{"formula": "Sr₂Zn₃Ga₄Pb intermetallic", "sg": "P-4m2", "xc": "WC", "mean density of states in a window of roughly ±0.2 eV centred on EF [states/eV per atom]": 0.333}
{"formula": "NiAg₆ intermetallic", "sg": "R-3m", "xc": "r2SCAN", "mean density of states in a window of roughly ±0.2 eV centred on EF [states/eV per atom]": 0.363}
{"formula": "MgPd₃ intermetallic", "sg": "Pmmn", "case": "pressurized to 3 GPa", "xc": "r2SCAN", "mean density of states in a window of roughly ±0.2 eV centred on EF [states/eV per atom]": 0.661}
{"formula": "Ti3HfNb2GeSi2", "sg": "Amm2", "xc": "r2SCAN", "mean density of states in a window of roughly ±0.2 eV centred on EF [states/eV per atom]": 0.369}